{"compound": "Sr2RhAg", "space_group": "P21/m", "method": "DFT-r2SCAN", "elastic tensor component C11 [GPa]": 57.7, "elastic tensor component C12 [GPa]": 32.8, "elastic tensor component C13 [GPa]": 22.5, "elastic tensor component C22 [GPa]": 60.2, "elastic tensor component C23 [GPa]": 28.9, "elastic tensor component C33 [GPa]": 59.3}
{"compound": "GeSi2Ti6", "space_group": "P-62m", "method": "DFT-r2SCAN", "CIELAB lightness L*": 74, "CIE a*": 10, "b*": 2, "chroma C*": 11}
{"compound": "Ag2AuY3", "space_group": "P-3m1", "method": "DFT-r2SCAN", "real permittivity ε′ at 633 nm": -3.9, "ε″(633 nm)": 6.0}
{"compound": "Ac2INi2", "space_group": "P-6m2", "method": "r2SCAN+rVV10", "average net Bader charge per Ac atom [e]": 1.43, "average net Bader charge per Ni atom [e]": -1.00, "average net Bader charge per I atom [e]": -0.87}
{"compound": "AuBi2NpO8", "space_group": "P-1", "method": "DFT-r2SCAN", "volume per atom [Å^3/atom]": 14.9}
{"compound": "Cu2Ga2Pt2Zn", "space_group": "C2/m", "method": "DFT-r2SCAN", "CIELAB lightness L*": 81, "CIE a*": -1, "b*": 8, "chroma C*": 8}
{"compound": "Cl6PbRbSc", "space_group": "P-31c", "method": "r2SCAN+rVV10", "hole eff. mass (ab plane) [m_e]": 11, "c-axis hole mass m_h,c [m_e]": 28}
{"compound": "Ga6In12Mg", "space_group": "R-3", "method": "DFT-r2SCAN", "mean Mg Bader volume [Å3]": 9.8, "mean In Bader volume [Å3]": 27.6, "mean Ga Bader volume [Å3]": 21.9}